compound  symmetry  case  theory  formation enthalpy [eV]
HfZr2Se6  P-3m1  neutral vacancy on the Hf sublattice (VHf), 36-atom host supercell, chemical potentials taken from the elemental phases  SevenNet-0+D3(BJ) (machine-learned potential)  6.38